Calculated properties

* gaseous TaMe3, name: trimethyltantalum: binary-encounter-Bethe (BEB) theory on Hartree-Fock orbitals with an ωB97M-V threshold (remark: not checked against measurements; Hartree-Fock's electronic state may differ from DFT's; a ground state's spin is unsure; spin-contaminated) maximum total electron ionization cross section σ_max 15.4 Å², incident electron energy at maximum ionization cross section 66 eV
* bcc Mo(100) capped with a thin melt-quenched TaN layer, overlayer of 44 atoms/nm², configurational average (n = 2), 159 Å² surface supercell: r2SCAN (remark: not checked against measurements; a learned potential made the layer; the bare face reconstructs in this cell) fraction of reflected electrons with conserved in-plane wavevector 0.45, fraction of electrons reflected into a different band 0.37
* isolated neutral Rb–Sr atom pair, lowest-lying electronic state obtained: scalar-relativistic r2SCAN energy of the next electron configuration found above the lowest at 1.6 Å separation 0.27 eV, energy of the next electron configuration found above the lowest at 1.8 Å separation 0.06 eV, energy of the next electron configuration found above the lowest at 2 Å separation 0.08 eV, energy of the next electron configuration found above the lowest at 2.2 Å separation 0.21 eV, energy of the next electron configuration found above the lowest at 2.4 Å separation 0.30 eV, energy of the next electron configuration found above the lowest at 2.6 Å separation 0.34 eV
* TiN(100) (bare) vs. a-Si3N4 (NH2: 4.3 nm⁻², NH: 4.3 nm⁻²), initial uptake of tricarbonyl(1,3-cyclohexadiene)ruthenium after the inhibitor acetylacetone (enol) (100 Pa; a full layer wherever it stays), gas-phase precursor at a pressure of 10 Pa: transition-state theory on rev-vdW-DF2//r2SCAN+rVV10 (no better than guessing on published processes) (remark: this method missed its lab check on sticking probabilities; first steps on ideal surfaces, not a film's selectivity; one patch of a glass that a learned potential made; the slab has a lower form; this approach missed its lab check on selectivity; uptake on TiN(100) may be too low) log₁₀ of the uptake selectivity ratio, TiN(100) over Si3N4, at 150 °C -27.5, log₁₀ of the uptake selectivity ratio, TiN(100) over Si3N4, at 250 °C -22.7, log₁₀ of the uptake selectivity ratio, TiN(100) over Si3N4, at 350 °C -19.4
* β-trisilicon tetranitride, Ta_i defect, q = -2, S = 1/2, approximately C1 symmetry: HSE06 (remark: a lower, rearranged state exists) total nitrogen spin population 0.16 electrons, total silicon spin population 0.05 electrons, total tantalum spin population 0.79 electrons
* amorphous HfO2 with 7.5 HF nm⁻² adsorbed on the clean surface, removal of one surface atom as HfF4(g), surface area of 1.20 nm² per cell: RPBE//r2SCAN+rVV10 (remark: not checked against measurements; a rebuilt layer, which a real surface needn't reach; an upper bound; one patch of a glass that a learned potential made) removal energy of the most easily removed site found, with surface species providing any ligands 1.61 eV
* SiMe3(OH) adsorbed on Ru(0001), with a full layer of H in fcc hollows, molecularly adsorbed at 0.99 per nm²: r2SCAN+rVV10 closest nonbonded contact between adsorbate O and surface Ru 3.20 Å
* rhombohedral germanium(II) telluride, Au_i defect: HSE06 + a hydrogenic model with r2SCAN's band mass (remark: a lower state may be missing; spin-orbit coupling matters here, and is left out; less sure for a partly filled d or f shell; this method missed its lab check) charge-state transition level (1+/0) referenced to the VBM 0.73 eV, charge-state transition level (1+/0) under the CBM 0.00 eV
* pristine surface of amorphous InGaZnO4, surface Zn atom (bonded to 3 O, and to N of the adsorbate; 1.6 Å below the adsorbate-free surface's top heavy atom) beside intact adsorbed HNMe2, coverage 0.86 × 10¹⁴ cm⁻²: HSE06 ΔSCF on r2SCAN+rVV10 geometries (remark: its lab check passed, but had no case like this; one small patch, and a learned potential made the glass) binding energy offset of the zinc 2p3/2 photoemission peak from the substrate's own peak 0.17 eV
* Si(110) covered with hydrogen except at the reacting site, loss peak (mostly the Si-H stretch of SiH bonded to three Si) in the infrared difference spectrum (after less before, reacting groups only, field normal to the surface, 20 cm-1 line width) of the step Si2H5* → SiH* + SiH4(g) (at two bonded surface atoms (Si-Si2H5 and Si-H)), in-plane cell area of 1.3 nm²: r2SCAN+rVV10 (remark: not checked against measurements; this method's intensities are noisy on Si and Ge, and weak ones by twofold or more; the product may have lower forms) IIR lost per cell (one line of equal height) 8.8 km/mol
* amorphous SiO2 with 4.1 OH per nm², reaction O-[C3H9Si]* + HfCp2Cl2 → O-Hf(C5H5)2Cl* + [C3H9Si]Cl (HfCp2Cl2 = dichlorobis(cyclopentadienyl)hafnium) at a full inhibitor layer of (dimethylamino)trimethylsilane (bound by SiMe3(NMe2) + H* → SiC3H9* + C2H7N; 2.8 per nm²), 1.45 nm² cell, gas at 10 Pa: transition-state theory on r2SCAN+rVV10 (remark: not checked against measurements; a higher saddle may lie on the way; one patch of a glass that a learned potential made; the slab has a lower form; with estimated vibrations) log10 of the site-normalized net reaction rate in s⁻¹ at 150 °C, with competing channels neglected -28.7, log10 of the site-normalized net reaction rate in s⁻¹ at 250 °C, with competing channels neglected -23.9, log10 of the site-normalized net reaction rate in s⁻¹ at 350 °C, with competing channels neglected -20.5
* dissociative ionization channel e⁻ + InOF → InO⁺ + F + 2e⁻ (gas phase, cation as an ion–neutral complex): B2GP-PLYP-D3(BJ)//ωB97X-D3(BJ) (remark: not checked against measurements) thermochemical threshold at 0 K 12.87 eV